Simulation summary

Crystal & System & Functional & Remark & Reactive adsorption energy from the gas (negative if exothermic) [eV] \\
\hline
HCl adsorbed on hydroxylated α-Al2O3(0001), with 5.1 terminal OH and 5.1 bridging OH per nm² & coverage 0.73 per nm², reacted: split into Cl (unbound) and H (on O), 1 Cl-H bond opened & ωB97M-V//r2SCAN+rVV10 & not checked against measurements; other products may be lower & -1.06 \\
NMe3 adsorbed on amorphous SiO2 with 4.1 OH per nm² & coverage 0.69 per nm², reacted: C3H10N (with H from the surface, unbound) & r2SCAN+rVV10 & this method missed its lab check; one small patch, and a learned potential made the glass; the surface is metastable, as it has a lower form; other products may be lower & -1.23 \\
SiCl4/Si(111)-(2×2) adatom/rest-atom reconstruction (bare) & coverage 0.65 per nm², reacted: split into SiCl3 (on Si) and Cl (on Si), 1 Si-Cl bond opened & RPBE-D3//r2SCAN+rVV10 & the same calculation in r2SCAN+rVV10 missed its lab check; other products may be lower & -2.15 \\
HF adsorbed on bare monoclinic HfO2(001) & coverage 0.95 per nm², reacted: split into F (on Hf) and H (on O), 1 F-H bond opened & HSE06-D3//r2SCAN+rVV10 & not checked against measurements; the surface is metastable, as it has a lower form & -3.14 \\
SiH2(NHtBu)2 adsorbed on bare anatase TiO2(101) & coverage 0.52 per nm², reacted: its Si on 1 O, rearranged, and in the adsorbate 1 Si-H bond opened and 1 N-H bond formed & rev-vdW-DF2//r2SCAN+rVV10 & not checked against measurements; electrons probably enter the slab's conduction band, so it's sensitive to the cell and method; other products may be lower & -1.84 \\
SiHCl3 adsorbed on hydroxylated bixbyite Y2O3(111), with 3.1 bridging OH per nm² & coverage 0.52 per nm², reacted: split into SiHCl2 (on O) and Cl (on Y), 1 Si-Cl bond opened & RPBE-D3//r2SCAN+rVV10 & not checked against measurements; other products may be lower & -2.95 \\